We ran PBE+D3(BJ) on ordered W0.25Mo0.75Se0.25Te1.75 [#6] and found that its electronic density of states near the Fermi level (within about 0.4 eV) is 0.343 states/eV per atom. We ran PBE on a (110) slab of ordered Nb0.5Ta0.5Mo [#225] (thickness t = 4.5 Å) and found that its specific surface energy is 2.66 J m⁻². We ran PBE on a (111) slab of Cu [#225] (thickness t = 6.2 Å) (remark: doubtful) and found that its electronic density of states near the Fermi level (within about 0.2 eV) is 0.357 states/eV per atom. When a (11-20) slab of ordered Ga0.25Al0.75Sb [#160] (thickness t = 6.6 Å) is calculated with LDA (remark: doubtful: the gap is so narrow that the bands may be crossed or inverted), the computed bandgap is 0.08 eV. When alpha-OSn is calculated with PBE, the electronic density of states near the Fermi level (within about 0.2 eV) is 0.041 states/eV per atom. When a (010) slab of Al2InO6Sc [#14] (thickness t = 7.7 Å) is calculated with SevenNet-0 (machine-learned potential), the specific surface energy is 0.98 J m⁻². We ran PBEsol on a (100) slab of AlIn2P3 [#119] (thickness t = 4.1 Å) and found that its average nearest-neighbor distance ⟨d_NN⟩ is 2.400 Å, its distance between the top and bottom atomic planes of the slab is 2.590 Å and its minimum distance between any two atoms is 2.296 Å. When Mg2ZnO3 [Immm] is calculated with PBE0@PBE, the computed bandgap is 5.22 eV.